Simulation summary

Crystal  Space group  Functional  Result  experimental value
ZrNb3Re4  Im-3m  r2SCAN  volumetric mass density 13.94 g/cm³; decomposition energy ΔE_d (compound minus competing phases) 31 meV atom⁻¹; cohesive energy (E_coh) 7.22 eV/atom; DOS at E_F 0.57 per eV per atom  -
orthorhombic magnesium germanium nitride  Pna21, orthorhombic  r2SCAN  volumetric mass density 4.41 g/cm³; decomposition energy ΔE_d (compound minus competing phases) -257 meV atom⁻¹; cohesive energy (E_coh) 4.51 eV/atom  density 4.41 g/cm³ (X-ray density, X-ray powder diffraction)
cubic NiSi2 (nickel disilicide)  Fm-3m, cubic  r2SCAN  volumetric mass density 4.89 g/cm³; decomposition energy ΔE_d (compound minus competing phases) -30 meV atom⁻¹; cohesive energy (E_coh) 5.01 eV/atom; DOS at E_F 0.27 per eV per atom  density 4.859 g/cm³ (C1, X-ray)
tetragonal MnFe4CoRh2  P4/nmm, tetragonal  r2SCAN  volumetric mass density 8.89 g/cm³; decomposition energy ΔE_d (compound minus competing phases) 27 meV atom⁻¹; cohesive energy (E_coh) 4.91 eV/atom; DOS at E_F 0.49 per eV per atom  -
tetragonal LiGaS2 (lithium gallium disulfide)  I-42d, tetragonal  r2SCAN  volumetric mass density 2.93 g/cm³; cohesive energy (E_coh) 3.77 eV/atom  LiGaS2 (Pna21): density 2.94 g/cm³ (calculated X-ray density)
orthorhombic Cr5B6  Cmmm, orthorhombic  r2SCAN  volumetric mass density 6.07 g/cm³; decomposition energy ΔE_d (compound minus competing phases) 14 meV atom⁻¹; cohesive energy (E_coh) 5.35 eV/atom; DOS at E_F 0.47 per eV per atom  -
tetragonal inverse spinel magnesium orthostannate  -  r2SCAN  volumetric mass density 4.76 g/cm³; decomposition energy ΔE_d (compound minus competing phases) -11 meV atom⁻¹; cohesive energy (E_coh) 5.09 eV/atom  Mg2SnO4 (Fd-3m): density 4.74 g/cm³
Hf6RuSb2  P-62m  r2SCAN  volumetric mass density 12.45 g/cm³; decomposition energy ΔE_d (compound minus competing phases) 15 meV atom⁻¹; cohesive energy (E_coh) 6.05 eV/atom; DOS at E_F 0.64 per eV per atom  -
hexagonal Y3Si2Te2  P-6m2, hexagonal  r2SCAN+rVV10  volumetric mass density 5.54 g/cm³; decomposition energy ΔE_d (compound minus competing phases) 32 meV atom⁻¹; cohesive energy (E_coh) 5.19 eV/atom; DOS at E_F 0.23 per eV per atom  -
Zr2Ta2GaB6  R-3m  r2SCAN  volumetric mass density 9.10 g/cm³; decomposition energy ΔE_d (compound minus competing phases) 91 meV atom⁻¹; cohesive energy (E_coh) 6.93 eV/atom; DOS at E_F 0.27 per eV per atom  -
NaCl-type zinc monosulfide  -  r2SCAN  volumetric mass density 4.99 g/cm³; decomposition energy ΔE_d (compound minus competing phases) 311 meV atom⁻¹; cohesive energy (E_coh) 2.88 eV/atom  ZnS (wurtzite, P63mc): density 4.1 g/cm³ (synthetic); ZnS (β, F-43m): cohesive energy 3.17 eV per atom (298 K)
Nb5S4  I4/m  r2SCAN  volumetric mass density 6.33 g/cm³; decomposition energy ΔE_d (compound minus competing phases) 12 meV atom⁻¹; cohesive energy (E_coh) 5.91 eV/atom; DOS at E_F 0.53 per eV per atom  -
CoNi3Si8  P4/mmm  r2SCAN  volumetric mass density 4.99 g/cm³; decomposition energy ΔE_d (compound minus competing phases) 6 meV atom⁻¹; cohesive energy (E_coh) 5.07 eV/atom; DOS at E_F 0.14 per eV per atom  -
hexagonal KBeAs  P63/mmc, hexagonal  r2SCAN  volumetric mass density 3.01 g/cm³; decomposition energy ΔE_d (compound minus competing phases) 23 meV atom⁻¹; cohesive energy (E_coh) 3.04 eV/atom  -
tetragonal MgAl2Te2O10  P42/mnm, tetragonal  r2SCAN  volumetric mass density 5.42 g/cm³; decomposition energy ΔE_d (compound minus competing phases) 24 meV atom⁻¹; cohesive energy (E_coh) 4.90 eV/atom  -
tetragonal Cd28O5S23  P-4m2, tetragonal  r2SCAN+rVV10  volumetric mass density 5.10 g/cm³; decomposition energy ΔE_d (compound minus competing phases) 39 meV atom⁻¹; cohesive energy (E_coh) 3.02 eV/atom  -
tetragonal NaBaTiSbO6  P4/nmm, tetragonal  r2SCAN  volumetric mass density 5.66 g/cm³; decomposition energy ΔE_d (compound minus competing phases) 42 meV atom⁻¹; cohesive energy (E_coh) 5.29 eV/atom  -
orthorhombic Sc3P  Cmcm, orthorhombic  PBEsol  volumetric mass density 3.47 g/cm³; decomposition energy ΔE_d (compound minus competing phases) -4 meV atom⁻¹; DOS at E_F 1.15 per eV per atom  -
cubic Co3CuSi8  Pm-3m, cubic  r2SCAN  volumetric mass density 5.03 g/cm³; decomposition energy ΔE_d (compound minus competing phases) 12 meV atom⁻¹; cohesive energy (E_coh) 4.92 eV/atom; DOS at E_F 0.17 per eV per atom  -
FeB-type hafnium monosilicide  Pnma, orthorhombic  r2SCAN  volumetric mass density 10.13 g/cm³; decomposition energy ΔE_d (compound minus competing phases) -84 meV atom⁻¹; cohesive energy (E_coh) 6.37 eV/atom; DOS at E_F 0.19 per eV per atom  density 10.27 g/cm³ (FeB type)
monoclinic ZrTi4N  C2/c, monoclinic  r2SCAN  volumetric mass density 5.14 g/cm³; decomposition energy ΔE_d (compound minus competing phases) 54 meV atom⁻¹; cohesive energy (E_coh) 5.55 eV/atom; DOS at E_F 0.60 per eV per atom  -
Ca4Au3Pb  P4/mmm  PBEsol  volumetric mass density 8.22 g/cm³; decomposition energy ΔE_d (compound minus competing phases) 15 meV atom⁻¹; DOS at E_F 0.56 per eV per atom  -
rhombohedral MnTi3N4  R-3m, rhombohedral  r2SCAN  volumetric mass density 5.44 g/cm³; cohesive energy (E_coh) 6.13 eV/atom; DOS at E_F 0.32 per eV per atom  -
Ta6CN2  Pbcn  r2SCAN+rVV10  volumetric mass density 15.58 g/cm³; decomposition energy ΔE_d (compound minus competing phases) 10 meV atom⁻¹; cohesive energy (E_coh) 8.45 eV/atom; DOS at E_F 0.33 per eV per atom  -